With PET-MAD-S 1.6 (machine-learned potential), we obtain for Cd4H5F3 (space group P-43m) (remark: doubtful: the cell and its end members may not have kept one structure) an energy of mixing from CdF2 and CdH2 in the Fm-3m structure of 69.12 meV/atom.